Simulation summary

IrCoAl2 (Fm-3m), (110) surface, 16.5 Å film; DFT (PBEsol); surface energy: 2.17 J/m2
ordered W0.5Mo0.5Si2, (100)-oriented film, film thickness ca. 9 Å, Miller indices {110} in the underlying tetragonal lattice, V substitution at the outermost Mo positions; DFT (PBE); work function: 4.20 eV
face-centered cubic Hf, (110)-oriented surface, d_slab = 18.7 Å; DFT (PBE); work function: 2.83 eV [expt.: Hf (hcp, P63/mmc): work function 3.9 eV (photoemission)]
Nb1 S8 W3 (Pmm2), tellurium-for-sulfur substitution (site 3 of 4), site fraction 1/16; GFN1-xTB (tight binding); density of states within about 0.4 eV of the Fermi level: 0.292 states/eV per atom
SnSSe (P2/m), sheet, 2 layers; PBEsol+D3; electron affinity: 5.25 eV
ordered Si0.5Ge0.5C7 (Imm2); PET-OMat-S (machine-learned potential); volume: 7.1 Å³/atom
body-centered cubic Au, (111)-oriented surface, d_slab = 17.8 Å; DFT (PBEsol); surface energy: 1.22 J/m2 [expt.: Au (fcc, Fm-3m): mean surface energy 1.4 J/m² (solid surface tension)]
Mo1 S1 Se1 (P-3m1), ultrathin sheet, 4-layer stack; HSE06@PBE; ionization potential: 4.63 eV
hunchunite (Au2Pb), neutral lead vacancy, 24-atom simulation cell; r2SCAN meta-GGA; mean outward shift of the defect site's first shell of neighbours: -0.080 Å; largest shift of a host atom: 0.531 Å
rock-salt CaSe (Fm-3m), (110)-oriented surface, d_slab = 10.5 Å; SevenNet-l3i5+D3(BJ) (machine-learned potential); surface energy: 1.04 J/m2
Li2 Nb1 O6 Ta1 (R3), zirconium-for-niobium substitution, site fraction 1/4; DFT (PBEsol); lattice constant a: 5.229 Å; lattice constant c: 14.18 Å; mean distance from the doped site to its 6 nearest neighbours: 2.095 Å; change in volume per atom: 1.033 %
Cd1 S2 Se2 Zn3 (P3m1), neutral selenium vacancy (next to 3 Cd and 1 Zn), 32-atom simulation cell; HSE06@PBE; theoretical widest gap near the Fermi level: 2.352 eV; theoretical gap between filled and empty levels: 2.352 eV
rutile GeO2 (P42/mnm), (100)-oriented surface, d_slab = 11.0 Å; HSE06@PBE; ionization potential: 9.81 eV
Ge1 Hf1 N2 O1 (Cc); DFT (PBE); static dielectric constant: 7.5
ordered SnS0.5Se1.5 (P3m1), neutral sulfur on the selenium site (site 1 of 3), 24-atom simulation cell; PBE+D3(BJ); mean outward shift of the defect site's first shell of neighbours: -0.021 Å; largest shift of a host atom: 0.033 Å
ordered TiCl1.5Br1.5, ultrathin sheet; r²SCAN+rVV10 (remark: doubtful); ionization potential: 5.77 eV
HfZr2N3 (C2/m); PET-MAD-S 1.6 (machine-learned potential); lowest optical phonon at the zone centre (negative if imaginary): 102.4 cm⁻¹
AlN (P-6m2); r²SCAN+rVV10; theoretical band gap: 2.41 eV [expt.: AlN (P63mc): band gap 6.02 eV (298 K, direct)]
TiTaN (Cmmm), (100) surface, 7.0 Å film; DFT (PBEsol); work function: 3.04 eV
Hg2 S4 Se1 Zn3 (Imm2); PET-OMAD-S (machine-learned potential); volume: 22.1 Å³/atom
Eu1 Se4 Y2 (I-42d), neutral europium vacancy, 28-atom simulation cell; r2SCAN meta-GGA; net spin moment of the cell: 19 μB; largest spin moment on one atom: 6.571 μB
C4 Si3 Ta1 (P3m1), neutral silicon vacancy (site 2 of 3), 32-atom supercell, referenced to the pure elements; DFT (PBE); formation energy: 5.50 eV
Ba2 O3 Pd1 (Immm), (100)-oriented surface, d_slab = 5.8 Å; DFT (PBE); mean distance to the nearest neighbour: 2.187 Å; distance between the film's outermost nuclei: 3.977 Å; shortest distance between two atoms: 2.067 Å
LaNbO4 (I41/a), neutral La vacancy, 24-atom cell; WC; net spin moment of the cell: 3 μB; largest spin moment on one atom: 0.628 μB
Nb1 S2 (P-3m1), ultrathin sheet, 1 ML; PBE+D3(BJ); formation energy: -1.02 eV/atom
Nb1 O8 Ta1 Y2 (P2); DFT (PBE); electron effective mass: 3.69 m_e
2H-MoTe2 (P63/mmc), sheet, 1 layer; HSE06@PBE; ionization potential: 4.96 eV [expt.: MoTe2 (P63/mmc): ionisation energy 4.9 eV ((0001) face, photoemission)]
Al1 Br5 Cl1 Sc1 (P1); MS2 (remark: doubtful: it includes the strain energy of another functional's geometry); energy of mixing from ScAlCl6 and ScAlBr6 in the R-3 structure: 5.451 meV/atom
Cl2 Cs1 I1 (R-3m), (11-20)-oriented surface, d_slab = 6.0 Å; PBE+D3; ionization potential: 5.98 eV
YTaBr5Cl3 (P1); DFT-LDA (remark: doubtful: it includes the strain energy of another functional's geometry); formation energy: -1.67 eV/atom
Sr2ZrTiO6 (I4/m), (100) surface, 8.3 Å film; r²SCAN+D3(BJ)-ATM; ionization potential: 6.29 eV
Co3 Ir1 Ru2 (P-3m1), (10-10)-oriented surface, d_slab = 6.8 Å; DFT (PBEsol); mean distance to the nearest neighbour: 2.453 Å; distance between the film's outermost nuclei: 5.858 Å; shortest distance between two atoms: 2.366 Å